Computed values

wurtzite gallium monoarsenide [P63mc, No. 186], (11-20) biaxial strain, ε = -0.5%
functional: SCAN0
computed E_g^dir: 2.132 eV
measured: unstrained GaAs (F-43m): band gap 1.42 eV (300 K, bulk)

YPt2Cu3 [Imm2, No. 44]
functional: MACE-MPA-0 (machine-learned potential)
formation energy from the elements: -0.56 eV atom⁻¹

Rb4RuO4 [C2/m, No. 12], +1.12% shear, axes [100] and [010]
functional: SCAN+rVV10
maximum local spin moment: 1.328 Bohr magnetons

Li4OCl2 [I4/mmm, No. 139]
functional: r²SCAN-L
atomic volume: 12.8 Å³/atom

TiMoS3Te [P3m1, No. 156], at 4 gigapascals
functional: HSEsol
net spin moment: 0.15 Bohr magnetons per atom

MgSnSe2 [P-3m1, No. 164]
functional: r2SCAN meta-GGA
formation energy from the elements: -0.84 eV atom⁻¹

Sb2Se3S [Cm]
functional: HSE06+D3(BJ)
computed band gap: 1.32 eV

MgY2In [Fm-3m, No. 225]
functional: PET-OMAD-S (machine-learned potential)
G_H: 21.02 GPa
Young's modulus (Voigt–Reuss–Hill average): 55.33 GPa
stiffness matrix element C11: 57.20 GPa
stiffness matrix element C12: 46.60 GPa
stiffness matrix element C44: 47.62 GPa
Poisson's ratio (Voigt–Reuss–Hill average): 0.316

ZrTiSe4 [P2/m, No. 10], (100) biaxial strain, ε = +3%
functional: r²SCAN+D3(BJ)
E_strained − E_unstrained: 17.65 meV atom⁻¹
mean in-plane stress (negative in compression): 3.827 GPa

Ag3TiF7 [R3m]
functional: PET-MAD-S 1.6 (machine-learned potential)
lowest Γ-point phonon frequency excluding acoustic modes (imaginary reported as negative): 63.04 1/cm

RuAl3 [P-3m1, No. 164]
functional: vdW-DF-cx
atomic volume: 15.2 Å³/atom

gallium mononitride [R3m, No. 160], (0001) biaxial strain, ε = +1.6%
functional: r²SCAN+D4
lowest Γ-point phonon frequency excluding acoustic modes (imaginary reported as negative): 91.24 1/cm
average ε_∞: 5.553
direction-averaged n(0): 2.356
measured: unstrained GaN (P63mc): electronic permittivity 5.3; unstrained GaN (hexagonal, P63mc): refractive index 2.4